Simulation summary

DFT-HSE06 predicts that NaHS (space group P21/m) has a calculated energy band gap of 4.4 eV.

HSEsol predicts that Cu2PdCl4 (space group C2/m) has a calculated energy band gap of 1.5 eV.